Computed values

## ordered Mg0.2Hg0.8Se in No. 119
HSE06 results
calculated lowest direct bandgap: 0.422 eV

## As14Au2Te19 in No. 1, middle one of the dopant pairs
HSE06 results
remark: doubtful: it includes the strain energy of another functional's geometry
E(pair) − E(isolated defects): -0.684 eV

## Cs2NiP2S6 in P21/c
HSE06 results
calculated largest E_g near the Fermi energy: 2.992 eV
calculated energy gap between occupied and unoccupied states: 2.992 eV
max. atomic spin moment m_s: 1.585 μB

## Ti2In5 in No. 127, zirconium-on-titanium substitution, doped with 25% zirconium
r²SCAN+D3(BJ) results
near-Fermi-level density of states (DOS, window half-width ≈ 0.4 eV): 0.596 states/eV per atom

## ordered Cd0.6Hg0.4S0.8Se0.2 (100) in No. 119, slab thickness = 4.2 Å
HISS results
calculated band gap: 2.6 eV

## Pt2Cu3 in P42/m, neutral Pt vacancy, 40-atom cell
optB88-vdW results
near-Fermi-level density of states (DOS, window half-width ≈ 0.4 eV): 0.601 states/eV per atom

## Ag2SnTe3 (100) in No. 36, slab thickness = 20.2 Å
PBEsol results
E_vac − E_CBM: 4.4 eV

## Sn2HgS3 in I4/mmm, (100) surface, 5.9 Å film
PBEsol results
near-Fermi-level density of states (DOS, window half-width ≈ 0.2 eV): 0.375 states/eV per atom

## ordered Hf0.375Ti0.625Si in No. 6, germanium-on-silicon substitution (site 4 of 8), sublattice concentration 1/16
PBEsol results
ΔE_sub: 0.4 eV

## Ti2MoCu in No. 225
r²SCAN results
near-Fermi-level density of states (DOS, window half-width ≈ 0.2 eV): 0.777 states/eV per atom
Fermi-surface average of v_F: 3.580 10⁵ m/s

## ordered K0.75Rb0.25Cl2F in No. 139
r²SCAN results
cell volume per atom: 25 Å³/atom

## CaTaGe in P4/nmm, (101) surface, 3.6 Å film
HSE06 results
remark: doubtful: it includes the strain energy of another functional's geometry
γ_surf: 1.6 J/m²

## PtGaGe (110) in No. 216, slab thickness = 6.3 Å
r²SCAN results
γ_surf: 1.0 J/m²

## Mg3PdAl3Ge2 in No. 189
WC results
remark: doubtful: it includes the strain energy of another functional's geometry
formation energy: -0.4 eV/atom

## Hf6FeNi (100) in No. 139, slab thickness = 4.5 Å
r²SCAN results
WF: 3.8 eV

## γ-vanadium dihydride
HSE12 results
near-Fermi-level density of states (DOS, window half-width ≈ 0.4 eV): 0.373 states/eV per atom

## ScPdNi2 in No. 123, neutral palladium vacancy defect, 32-atom supercell
r²SCAN results
remark: doubtful
cell spin magnetic moment: 4.002 μB

## LaY3Ni8 in Cm
LDA results
near-Fermi-level density of states (DOS, window half-width ≈ 0.4 eV): 0.671 states/eV per atom

## Nb2O5 (niobia) in No. 2, germanium-on-niobium substitution, sublattice concentration 1/8
r²SCAN results
ΔE_sub: 6.4 eV

## SnZnSe2 in No. 186
rVV10 results
remark: without LO-TO splitting
highest Γ-point phonon frequency: 226 cm⁻¹

## RuNiCuAl2 (100) in No. 107, slab thickness = 5.9 Å
r²SCAN results
average nearest-neighbour interatomic distance: 2.443 angstrom
distance between the top and bottom atomic planes of the slab: 4.478 angstrom
shortest interatomic contact: 2.360 angstrom

## FeCoPt2 in I4/mmm, neutral B interstitial, 32-atom cell, from the pure elements
r²SCAN results
energy of formation: 0.9 eV

## Sr8Mg in No. 139
r²SCAN results
formation energy: 0.0 eV/atom

## RaCrS2, (001) film, about 9 Å thick (on the ordered crystal's own axes), with Te for the outermost S
r²SCAN results
WF: 4.5 eV

## Y2MnGa3 in P63/mmc, (10-10) surface, 9.5 Å film
r²SCAN results
WF: 3.1 eV

## Sn2SiSe2S2 in Cm
mBJ results
remark: doubtful: the cells may differ in a second way, such as a distortion that only some of them made, so their differences needn't come from the stated change
electron effective mass m*: 0.63 m_0

## Zr2Ti3NbN6 in P3m1, Sn substituting for Zr (site 1 of 2), 1 in 8
r²SCAN-L results
near-Fermi-level density of states (DOS, window half-width ≈ 0.4 eV): 0.406 states/eV per atom

## Ti2Sn3S6Se4 in No. 12, 2D sheet, 1-layer slab
rVV10 results
WF: 6.1 eV

## YHf4Co5 in P4/mmm
HSE12s results
near-Fermi-level density of states (DOS, window half-width ≈ 0.2 eV): 0.366 states/eV per atom
spin polarization near the Fermi level: 33.54 %
max. atomic spin moment m_s: 1.817 μB

## SrGaN (100) in No. 129, slab thickness = 7.5 Å
HSE06 results
calculated band gap: 0.0 eV

## Au2Al (001) in No. 141, slab thickness = 5.7 Å
PBEsol results
near-Fermi-level density of states (DOS, window half-width ≈ 0.2 eV): 0.417 states/eV per atom

## Zr3Cr2N5 in C2/m, (100) surface, 13.1 Å film
r²SCAN results
WF: 4.2 eV